| Crystal | Case | Theory | Remark | Apparent activation energy relative to the gas-phase reactant [eV] |
|---|---|---|---|---|
| NH<sub>3</sub>(ads) → NH<sub>2</sub>(ads) + H(ads) on Ir(111) at a CH<sub>2</sub>CHCH<sub>2</sub> precoverage of 1.9 nm⁻² | 1.03 nm² cell | RPBE//rev-vdW-DF2 | any barrier to entering the layer is left out | 0.84 |
| the reaction HCHO* → CH2* + O* on Mo(110) precovered with 6.2 Br per nm² | 1.12 nm² cell | rev-vdW-DF2 | this method missed its lab check on clean surfaces' barriers; any barrier to entering the layer is left out | -1.40 |